{"formula": "amorphous InGaZnO4 of low density (4.75 g/cm³)", "case": "O atom (of a hydroxyl; neighbours Ga at 1.97 Å (which has 4 O), In at 2.24 Å (5 O), Zn at 2.31 Å (5 O); H at 0.966 Å; 0.97 Å from the defect) at interstitial H (charge +1; as a hydroxyl; nearest metals Ga at 2.4 Å, In at 2.6 Å, Zn at 2.8 Å, Ga at 3.2 Å and Zn at 3.3 Å), 1 eV broadening, energy scale calibrated to ZnO's measured peak", "xc": "r²SCAN with a full core hole", "remark": "such values missed their lab check; a learned potential made the glass", "O K-edge absorption onset at a cross section of 0.25 Mb [eV]": 532.81, "O K-edge XAS centroid (528–548 eV) [eV]": 539.16, "energy of the 1st of 4 peaks in the oxygen K-edge X-ray absorption spectrum [eV]": 535.0, "absorption peak position E_peak at the O K edge (peak 2 of 4) [eV]": 538.0, "energy of the 3rd of 4 absorption maxima at the oxygen K edge [eV]": 540.6, "4th peak energy in O K-XANES (of 4 peaks) [eV]": 546.6}